r2SCAN+U run on BiMg2FeO6 (R3, No. 146), at 300 kelvin finished: median free path (heat carriers) = 94 nm, median speed (heat carriers) = 3.5 km/s, median lifetime (heat carriers) = 21 ps
r2SCAN+rVV10 run on BaLa2Se4 (Cmcm, No. 63), at 600 kelvin finished: median free path (heat carriers) = 2.9 nm, median speed (heat carriers) = 1.6 km/s, median lifetime (heat carriers) = 2.0 ps
r2SCAN+rVV10 run on VSbSe3 (Pnma, No. 62), at 300 kelvin finished: median free path (heat carriers) = 26 nm, median speed (heat carriers) = 1.7 km/s, median lifetime (heat carriers) = 15 ps
DFT (r2SCAN) run on BaCu(SeO3)2 (C2/c), at 300 K finished: median free path (heat carriers) = 7.4 nm, median speed (heat carriers) = 1.8 km/s, median lifetime (heat carriers) = 4.0 ps